First-principles data

Formula	Symmetry	Theory	Remark	Result
intermetallic Mg5AgAl	C2/c	DFT-r2SCAN	-	unscreened free-carrier plasma energy ħω_p 5.02 eV; minimum Drude plasma frequency over polarization directions 4.81 eV; lowest plasmon excitation energy 10.96 eV; −ε′/ε″ (633 nm) 1.7; solar absorptivity of the opaque material 17 %; T_vis of a 10 nm film 18 %
intermetallic CaAu2InAl	P4/nmm	DFT-r2SCAN	metallic, and in good metals electrons carry most of the heat	B/G 4.06; vl 3.49 km s⁻¹; transverse wave speed cT 1.50 km s⁻¹; mean sound velocity vm 1.70 km s⁻¹; Debye temperature TD 181 K; theoretical minimum κL 0.46 W m⁻¹ K⁻¹
AlBCaO4	Ccc2	DFT-r2SCAN	-	hole mass parallel to the c-axis 6.4 m₀
tantalum niobium ruthenium boride (TaNb2Ru5B2)	P4/mbm	DFT-r2SCAN	-	Re εr at 633 nm wavelength 27; ε2 at 633 nm 29
TlIn(CO3)2	C2/c	DFT-HSE06	-	calculated VBM–CBM gap 5.38 eV
Dy2O2Te	I4/mmm	DFT-r2SCAN	-	bulk elastic modulus 89 GPa
intermetallic ZrRhPd	Cm	DFT-r2SCAN	-	unscreened free-carrier plasma energy ħω_p 3.94 eV; minimum Drude plasma frequency over polarization directions 3.46 eV; lowest plasmon excitation energy 10.28 eV; solar absorptivity of the opaque material 45 %; T_vis of a 10 nm film 20 %; spectral width of the hyperbolic regime 0.00 eV
intermetallic Rh2Cu	P-3m1	DFT-r2SCAN	-	small-sphere absorption in water over the 400–700 nm range 9.8 μm²/μm³; small-sphere absorption in water over the 700–1350 nm range 1.9 μm²/μm³